Task: estimate the PBEsol on r²SCAN+rVV10 geometries result for a free-standing (111) film of 2 cation layers cut from monoclinic (P21/c) ZrO2 (bare) (remark: not checked against measurements).
Answer: surface energy (mean of both faces) 1.26 J/m2, energy relative to the bulk monoclinic (P21/c) phase 969.0 meV per cation and magnitude of the difference between its faces' vacuum levels 0.00 eV

Q: What does HSE06 on r²SCAN+rVV10 geometries give for a free-standing HfO$_2$ slab (parent phase: antipolar orthorhombic Pbca, orientation: (100), cation layers: 6) (indexed on a 10.0 × 5.2 × 5.0 Å cell, with 3 H2O taken up on each face per 26 Å² cell) (remark: the same calculation in r2SCAN+rVV10 missed its lab check)?
A: The surface energy (mean of both faces, relative to the crystal and free H2O at 0 K) is -0.29 J/m2 and the energy change from the bare film (per H2O taken up, negative if favorable) is -1.227 eV.

Task: estimate the HSE06 on r²SCAN+rVV10 geometries result for a free-standing (110) film of 6 cation layers cut from tetragonal (P42/nmc) Hf0.5Zr0.5O2 (indexed on a 3.6 × 3.6 × 5.2 Å cell, Hf and Zr in alternate planes, with 3 H2O taken up on each face per 26 Å² cell) (remark: the same calculation in r2SCAN+rVV10 missed its lab check).
Answer: surface energy (mean of both faces, relative to the crystal and free H2O at 0 K) -0.39 J/m2 and energy change from the bare film (per H2O taken up, negative if favorable) -1.198 eV